Calculated properties

| crystal | symmetry | case | functional | result |
|---|---|---|---|---|
| Li2O | Fm-3m | +2.4% biaxial strain in the (110) plane, other dimensions held | r²SCANh | computed smallest valence-to-conduction band gap at the same k-point 6.628 eV |
| Ba2LaNbO6 | I4/m | +1.6% uniaxial strain along [100], other dimensions held | HSE06 | computed smallest valence-to-conduction band gap at the same k-point 4.646 eV; strain-induced change in total energy 2.321 meV per atom; uniaxial tensile stress (negative in compression) 2.853 GPa |